## ZnSiSb2 (I-42d)
HSE06 results
electron effective mass: 0.16 electron masses